Simulation summary

We ran r2SCAN+rVV10 on trigonal Br3 Cl1 Gd2 H2 (P3m1, No. 156) and found that its mean Gd Bader volume is 15.7 Å3, its mean H Bader volume is 7.4 Å3, its mean Br Bader volume is 33.3 Å3 and its mean Cl Bader volume is 29.3 Å3.
When orthorhombic Ba2 N5 Nb1 W1 (Cmc21, No. 36) is calculated with r2SCAN, the mean Ba Bader volume is 23.3 Å3, the mean Nb Bader volume is 11.4 Å3, the mean W Bader volume is 12.1 Å3 and the mean N Bader volume is 16.3 Å3.
When orthorhombic Mg2 O4 Ti1 (Pbam, No. 55) is calculated with r2SCAN, the mean Mg Bader volume is 4.7 Å3, the mean Ti Bader volume is 6.7 Å3 and the mean O Bader volume is 13.8 Å3.
When orthorhombic Ba1 O2 (Cmce, No. 64) is calculated with r2SCAN, the mean Ba Bader volume is 24.3 Å3 and the mean O Bader volume is 14.2 Å3.
When monoclinic Mn1 O6 Pt1 Sb1 (C2/c, No. 15) is calculated with r2SCAN+U, the mean Mn Bader volume is 8.5 Å3, the mean Pt Bader volume is 12.2 Å3, the mean Sb Bader volume is 9.0 Å3 and the mean O Bader volume is 11.7 Å3.
We ran r2SCAN+rVV10 on monoclinic Ge1 Sb2 Se3 Y6 (C2/m, No. 12) and found that its mean Y Bader volume is 16.4 Å3, its mean Ge Bader volume is 35.1 Å3, its mean Sb Bader volume is 39.5 Å3 and its mean Se Bader volume is 33.4 Å3.
We ran r2SCAN+rVV10 on C12H22O4Pb (P-1) and found that its mean Pb Bader volume is 23.0 Å3, its mean H Bader volume is 6.7 Å3, its mean C Bader volume is 8.0 Å3 and its mean O Bader volume is 15.8 Å3.
When orthorhombic Ga3 Pd1 Sr1 (Cmcm, No. 63) is calculated with r2SCAN, the mean Sr Bader volume is 18.5 Å3, the mean Pd Bader volume is 23.5 Å3 and the mean Ga Bader volume is 19.6 Å3.
When ScTaPd14 (P4/mmm) is calculated with r2SCAN, the mean Sc Bader volume is 9.5 Å3, the mean Ta Bader volume is 12.7 Å3 and the mean Pd Bader volume is 15.8 Å3.
We ran r2SCAN on orthorhombic Al2 S4 Sr1 (Cccm, No. 66) and found that its mean Sr Bader volume is 19.6 Å3, its mean Al Bader volume is 5.1 Å3 and its mean S Bader volume is 33.3 Å3.
We ran r2SCAN on monoclinic Ge1 Li4 O6 Pd1 (C2, No. 5) and found that its mean Li Bader volume is 2.9 Å3, its mean Pd Bader volume is 10.6 Å3, its mean Ge Bader volume is 6.1 Å3 and its mean O Bader volume is 12.7 Å3.
When tetragonal Co2 Pd1 Ta1 (P4/mmm, No. 123) is calculated with r2SCAN, the mean Ta Bader volume is 12.7 Å3, the mean Co Bader volume is 11.8 Å3 and the mean Pd Bader volume is 15.7 Å3.
We ran r2SCAN on tetragonal Cu2 Sc3 Zr1 (P4/mmm, No. 123) and found that its mean Sc Bader volume is 12.7 Å3, its mean Zr Bader volume is 30.9 Å3 and its mean Cu Bader volume is 23.2 Å3.
We ran r2SCAN+rVV10 on monoclinic Ca1 Pb2 Se4 Sn1 (P2/m, No. 10) and found that its mean Ca Bader volume is 14.2 Å3, its mean Pb Bader volume is 25.5 Å3, its mean Sn Bader volume is 23.4 Å3 and its mean Se Bader volume is 33.3 Å3.
When Ti2RhGa (Cmmm) is calculated with r2SCAN, the mean Ti Bader volume is 10.7 Å3, the mean Rh Bader volume is 21.1 Å3 and the mean Ga Bader volume is 17.9 Å3.
When monoclinic Ag1 Ba1 F7 Fe1 (Cc, No. 9) is calculated with r2SCAN+U, the mean Ag Bader volume is 15.0 Å3, the mean Ba Bader volume is 24.4 Å3, the mean Fe Bader volume is 7.1 Å3 and the mean F Bader volume is 13.9 Å3.
We ran r2SCAN+rVV10 on Rb4Mg3Br10 (I4/mmm) and found that its mean Rb Bader volume is 29.0 Å3, its mean Mg Bader volume is 5.8 Å3 and its mean Br Bader volume is 38.9 Å3.
When orthorhombic Al1 H3 Na1 (Imm2, No. 44) is calculated with r2SCAN, the mean Na Bader volume is 10.2 Å3, the mean Al Bader volume is 9.4 Å3 and the mean H Bader volume is 15.7 Å3.
When triclinic C17H21N (P-1, No. 2) is calculated with r2SCAN+rVV10, the mean C Bader volume is 9.2 Å3, the mean H Bader volume is 7.0 Å3 and the mean N Bader volume is 11.2 Å3.
We ran r2SCAN+rVV10 on tetragonal K2 Mn1 Sn1 Te4 (I-42m, No. 121) and found that its mean K Bader volume is 21.5 Å3, its mean Mn Bader volume is 16.8 Å3, its mean Sn Bader volume is 24.0 Å3 and its mean Te Bader volume is 45.4 Å3.
When orthorhombic ordered IrGe0.5Si0.5 (Pmn21, No. 31) is calculated with r2SCAN, the mean Ir Bader volume is 18.9 Å3, the mean Ge Bader volume is 12.3 Å3 and the mean Si Bader volume is 9.5 Å3.
We ran r2SCAN+rVV10 on monoclinic C4H10Co2Cs2O12P4 (P21/c, No. 14) and found that its mean Cs Bader volume is 35.8 Å3, its mean Co Bader volume is 11.6 Å3, its mean H Bader volume is 4.8 Å3, its mean C Bader volume is 10.4 Å3, its mean P Bader volume is 3.4 Å3 and its mean O Bader volume is 17.2 Å3.
When monoclinic Ga2 S2 Se1 (Cc, No. 9) is calculated with r2SCAN, the mean Ga Bader volume is 13.2 Å3, the mean Se Bader volume is 30.3 Å3 and the mean S Bader volume is 29.2 Å3.
We ran r2SCAN on ScHf2Zr8 (P-1) and found that its mean Sc Bader volume is 14.0 Å3, its mean Hf Bader volume is 28.7 Å3 and its mean Zr Bader volume is 23.2 Å3.
When hexagonal ordered Hf0.75Ti0.25 (P63/mmc, No. 194) is calculated with r2SCAN, the mean Hf Bader volume is 23.1 Å3 and the mean Ti Bader volume is 15.2 Å3.
We ran r2SCAN on monoclinic Ga3 Mg2 Ni2 (C2/m, No. 12) and found that its mean Mg Bader volume is 6.3 Å3, its mean Ni Bader volume is 19.0 Å3 and its mean Ga Bader volume is 18.6 Å3.
We ran r2SCAN on monoclinic Ag1 Ca2 Zn3 (Cm, No. 8) and found that its mean Ca Bader volume is 14.8 Å3, its mean Ag Bader volume is 28.0 Å3 and its mean Zn Bader volume is 23.2 Å3.
We ran r2SCAN+rVV10 on Ra2TeF2 (I4/mmm) and found that its mean Ra Bader volume is 29.7 Å3, its mean Te Bader volume is 51.9 Å3 and its mean F Bader volume is 15.9 Å3.
We ran r2SCAN on orthorhombic F5 K1 Si1 (Imm2, No. 44) and found that its mean K Bader volume is 20.4 Å3, its mean Si Bader volume is 2.5 Å3 and its mean F Bader volume is 16.5 Å3.
We ran r2SCAN on rhombohedral Pd3 Sc4 (R-3m, No. 166) and found that its mean Sc Bader volume is 12.3 Å3 and its mean Pd Bader volume is 29.6 Å3.
When monoclinic Cu1 S1 Se2 Y4 (P2/m, No. 10) is calculated with r2SCAN, the mean Y Bader volume is 16.1 Å3, the mean Cu Bader volume is 29.9 Å3, the mean Se Bader volume is 31.6 Å3 and the mean S Bader volume is 27.9 Å3.
We ran r2SCAN on monoclinic Ag3 Ga1 La3 (C2/m, No. 12) and found that its mean La Bader volume is 26.3 Å3, its mean Ag Bader volume is 28.8 Å3 and its mean Ga Bader volume is 22.9 Å3.